{"formula": "Hf2ON2", "sg": "Immm", "xc": "HSE", "average volume per atom [Å³ per atom]": 14}
{"formula": "Cu2OCl2", "sg": "Fddd", "xc": "r2SCAN+U", "shear modulus μ [GPa]": 14, "Young's modulus [GPa]": 38}
{"formula": "AlSi2C2N", "sg": "P6_3mc", "case": "element: Si", "xc": "r²SCAN", "mean screening shift of the Si 2p3/2 core level [eV]": 0.94}
{"formula": "YRh6H12", "sg": "R-3", "xc": "r²SCAN", "crystal density [g/cm^3]": 7.89, "ΔE vs. competing phases [meV/atom]": 19, "cohesive energy of the solid [eV atom⁻¹]": 3.60, "electronic density of states at the Fermi level N(EF) [per eV per atom]": 0.19}
{"formula": "C6O3N6", "sg": "P2_1", "xc": "G0W0 from r2SCAN", "calculated minimum direct gap minus fundamental gap from G0W0, excluding exciton binding [eV]": 0.11}
{"formula": "Nb2Mn3Be", "sg": "P6_3/mmc", "case": "double counting: fixed, bands: pbesol, kelvin: 600", "xc": "PBEsol+DMFT at 600 K with a fixed double counting, paramagnetic", "DMFT gap in the paramagnetic phase [eV]": 0.0, "ratio of the DMFT effective mass to the band mass": 1.88, "γ_DMFT per f.u. [mJ/(mol K²)]": 35.2, "maximum single-axis long-lived local moment of the paramagnetic phase from DMFT [μ_B]": 0.83, "largest single-axis instantaneous local moment from dynamical mean-field theory [μ_B]": 2.22}
{"formula": "Co2VO4", "sg": "Pmn2_1", "xc": "r2SCAN+U", "shear modulus μ [GPa]": 39, "Young's modulus [GPa]": 110}
{"formula": "Mn10Ga3Ge3", "sg": "P-62m", "xc": "GGA-PBEsol", "magnetic moment per atom [μB/atom]": 1.6}